First-principles data

[RPBE//rev-vdW-DF2] reaction Ru(CH3CH)Cp(CO)2* → RuCp(CO)2* + CH3CH* on Ru(10-15) (remark: this method puts whole depositions too far uphill): reaction energy with each species adsorbed separately = -1.82 eV
[r2SCAN+rVV10] clean Mo(110), reaction MoO2(acac)2 → MoO2(acac)2* (between the inhibitors; MoO2(acac)2 = bis(acetylacetonato)dioxomolybdenum) at a full inhibitor layer of bis(dimethylamino)dimethylsilane (bound by SiMe2(NMe2)2 → SiC6H17N2* + ½ H2; 2.0 per nm²), supercell area of 1.54 nm² (remark: not checked against measurements; the inhibitors move aside, over an unknown barrier): reaction energy with the products still adsorbed, referenced to the separated reactants = -2.06 eV